First-principles data

[r²SCAN] Ca2ThS4 in Cmmm, -4.5% uniaxial strain along [001], other dimensions held (remark: without LO-TO splitting): ω_max(Γ) = 294 cm-1
[AK13] InGaAs₂ in Pmn2₁: calculated direct gap Eg,dir = 0.729 eV; vs experiment: Ga0.5In0.5As (alloy, F-43m): band gap 0.72 eV (polycrystal, 300 K, direct, n = 5e16 to 2.5e18 cm-3, photoconductivity)
[PBEsol] La3AgAl3Ge2 in P-62m: volume = 22.5 Å^3/atom
[HSE06] WAs2 in C2/m, -1.2% biaxial strain in the (010) plane: N(E) within ~0.2 eV of EF = 0.226 states/eV per atom, energy relative to the unstrained structure = 6.101 meV per atom, mean in-plane stress (negative in compression) = -4.851 GPa